## CH3CH2OH* → CH3CHOH* + H* on acac-precovered Ru(0001) (2.5 acac/nm²), 1.59 nm² cell, acac: acetylacetonate
optB88-vdW//rev-vdW-DF2 results
remark: the same calculation in rev-vdW-DF2 missed its lab check on clean surfaces' barriers; any barrier to entering the layer is left out
transition-state energy relative to the gas-phase reactant: -0.10 eV

## elementary step Ir(hfac)(CO)2* → Ir(CF3C(O)CC(CF3)O)(CO)2* + H* on Al-precovered Ir(111) (11.2 Al/nm²), 1.61 nm² cell, hfac: hexafluoroacetylacetonate
RPBE//rev-vdW-DF2 results
remark: the surface itself rearranges; the layer rearranges into a higher form than its reference, and a lower one may exist; the search may have missed a lower arrangement of the layer; only an estimate, as no saddle converged; further bonds break past the saddle
transition-state energy relative to the gas-phase reactant: -0.99 eV

## Rh(CH2CHCH2)3* → Rh(CH2CHCH2)2* + CH2CHCH2* on Rh(111) precovered with 3.8 I atoms/nm², periodic surface cell of 1.57 square nanometres
rev-vdW-DF2 results
remark: this method missed its lab check on clean surfaces' barriers; any barrier to entering the layer is left out; only an estimate, as no saddle converged
transition-state energy relative to the gas-phase reactant: -0.90 eV

## reaction Al(CH3)2Cl* → Al(CH3)2* + Cl* on Al-terminated Al3Ta(110) precovered with 8.6 Cl per nm², periodic surface cell of 1.4 square nanometres
rev-vdW-DF2 results
remark: this method missed its lab check on clean surfaces' barriers; the layer has a lower arrangement that the search missed; the surface itself rearranges; the layer rearranges into a higher form than its reference, and a lower one may exist; may include a further rebuilding of the surface
transition-state energy relative to the gas-phase reactant: 1.61 eV

## the reaction SiI3N(CH3)2* → SiI2N(CH3)2* + I* on Si-terminated HfSi(210) (axes b < c < a)
RPBE//rev-vdW-DF2 results
remark: it probably has a faster way to split; further bonds break past the saddle
transition-state energy relative to the gas-phase reactant: -0.65 eV

## HCOOH* → HCOO* + H* on Mo(110) precovered with 1.7 (CH3)3CN/nm², periodic surface cell of 1.75 square nanometres
rev-vdW-DF2 results
remark: this method missed its lab check on clean surfaces' barriers; any barrier to entering the layer is left out; further bonds break past the saddle
transition-state energy relative to the gas-phase reactant: -1.29 eV

## SiH3CH3(ads) → SiH2CH3(ads) + H(ads) on CoSi2(111) (Si termination, Cl precoverage 9.9 nm⁻²), periodic surface cell of 1.12 square nanometres
rev-vdW-DF2 results
remark: this method missed its lab check on clean surfaces' barriers; the layer has a lower arrangement that the search missed; the surface itself rearranges; the layer rearranges into a higher form than its reference, and a lower one may exist; may include a further rebuilding of the surface
transition-state energy relative to the gas-phase reactant: 2.07 eV

## the reaction NiCl2* → NiCl* + Cl* on Al/Ni-terminated NiAl(110) precovered with 3.2 CH3CH(CH2)CH3 per nm², 0.94 nm² cell
optB88-vdW//rev-vdW-DF2 results
remark: the same calculation in rev-vdW-DF2 missed its lab check on clean surfaces' barriers; any barrier to entering the layer is left out
transition-state energy relative to the gas-phase reactant: -2.71 eV

## surface reaction SiH3CH3* → CH3* + SiH3* over Si-terminated tetragonal MoSi2(112) pre-covered by 6.5 Br atoms per square nanometre, periodic surface cell of 1.24 square nanometres
r²SCAN+rVV10//rev-vdW-DF2 results
remark: the same calculation in rev-vdW-DF2 missed its lab check on clean surfaces' barriers; the layer has a lower arrangement that the search missed; the surface itself rearranges; the layer rearranges into a higher form than its reference, and a lower one may exist
transition-state energy relative to the gas-phase reactant: 2.14 eV
ETS(covered) − ETS(clean), both relative to the gas phase: 1.21 eV

## reaction Al(CH3)2Cl* → Al(CH3)2* + Cl* on Al-terminated θ-CuAl2(001) precovered with 3.8 (Cp) per nm², periodic surface cell of 1.83 square nanometres
RPBE//rev-vdW-DF2 results
remark: the barrier may be far too high, as the path may not begin at the reactant's lowest pose; the surface itself rearranges; the layer rearranges into a higher form than its reference, and a lower one may exist; the search may have missed a lower arrangement of the layer; any barrier to entering the layer is left out; only an estimate, as no saddle converged
transition-state energy relative to the gas-phase reactant: 1.01 eV

## Al(C2H5)3* → Al(C2H5)2* + C2H5* on the (111) face of Al3Sc, Al/Sc-terminated, with 6.9 Cl nm⁻² preadsorbed, periodic surface cell of 1.16 square nanometres
optB88-vdW//rev-vdW-DF2 results
remark: the same calculation in rev-vdW-DF2 missed its lab check on clean surfaces' barriers; the layer rearranges into a higher form than its reference, and a lower one may exist; any barrier to entering the layer is left out
transition-state energy relative to the gas-phase reactant: -0.53 eV

## WO2Cl2* → WO2Cl* + Cl* on Si-terminated tetragonal WSi2(112) with 14.5 preadsorbed Si atoms/nm², periodic surface cell of 1.24 square nanometres
r²SCAN+rVV10//rev-vdW-DF2 results
remark: the same calculation in rev-vdW-DF2 missed its lab check on clean surfaces' barriers; the search may have missed a lower arrangement of the layer
transition-state energy relative to the gas-phase reactant: -2.34 eV
ETS(covered) − ETS(clean), both relative to the gas phase: 0.21 eV

## the reaction SiHCl3* → SiHCl2* + Cl* on Si/Ti-terminated Ti5Si3(0001)
r²SCAN+rVV10//rev-vdW-DF2 results
remark: the same calculation in rev-vdW-DF2 missed its lab check; the saddle has no imaginary mode on a rigid slab; run without spin, with rev-vdW-DF2's change with spin added; the program warned about an electronic state; the barrier may be too low, as DFT didn't follow the whole path; it probably has a faster way to split
transition-state energy relative to the gas-phase reactant: -2.57 eV

## SiH2Cl2(ad) → SiH2Cl(ad) + Cl(ad) on Co/Si-terminated CoSi(100) precovered with CH2CHCH2 at 3.4 × 10¹⁴ cm⁻², periodic surface cell of 1.17 square nanometres
optB88-vdW//rev-vdW-DF2 results
remark: the same calculation in rev-vdW-DF2 missed its lab check on clean surfaces' barriers; the saddle has no imaginary mode on a rigid slab; the layer rearranges into a higher form than its reference, and a lower one may exist
transition-state energy relative to the gas-phase reactant: -0.62 eV
ETS(covered) − ETS(clean), both relative to the gas phase: 0.58 eV

## the reaction SiH3CH3* → CH3* + SiH3* on Si-terminated C54-TiSi2(111) precovered with 8.8 Br per nm², 1.36 nm² cell
RPBE//rev-vdW-DF2 results
remark: the layer has a lower arrangement that the search missed; the surface itself rearranges; the search may have missed a lower arrangement of the layer; may include a further rebuilding of the surface; the layer is metastable; only an estimate, as no saddle converged
transition-state energy relative to the gas-phase reactant: 3.38 eV

## reaction Zr(CH3)2Cp2* → Zr(CH2)(CH3)Cp2* + H* on Al-terminated D023-ZrAl3(110)
RPBE//rev-vdW-DF2 results
remark: the barrier may be too low, as DFT didn't follow the whole path
transition-state energy relative to the gas-phase reactant: 1.33 eV

## the reaction Ru(tmm)(CO)3* → Ru(tmm)(CO)2* + CO* on Al-terminated RuAl(100) precovered with 3.1 CH3CH(CH2)CH3 per nm², 1.61 nm² cell, tmm: trimethylenemethane
optB88-vdW//rev-vdW-DF2 results
remark: the same calculation in rev-vdW-DF2 missed its lab check on clean surfaces' barriers; any barrier to entering the layer is left out
transition-state energy relative to the gas-phase reactant: -0.77 eV

## CH3CH2CH3(ads) → CH3CHCH3(ads) + H(ads) on Al/Cu-terminated η2-CuAl(001) in the b < c < a axis setting
RPBE//rev-vdW-DF2 results
transition-state energy relative to the gas-phase reactant: 1.72 eV

## NiCl2(ads) → NiCl(ads) + Cl(ads) over Cl-precovered (6.9 per nm²) Ni/Si-terminated NiSi(111), periodic surface cell of 1.16 square nanometres
r²SCAN+rVV10//rev-vdW-DF2 results
remark: the same calculation in rev-vdW-DF2 missed its lab check on clean surfaces' barriers; the saddle has no imaginary mode on a rigid slab; the layer rearranges into a higher form than its reference, and a lower one may exist
transition-state energy relative to the gas-phase reactant: -1.73 eV
ETS(covered) − ETS(clean), both relative to the gas phase: 2.07 eV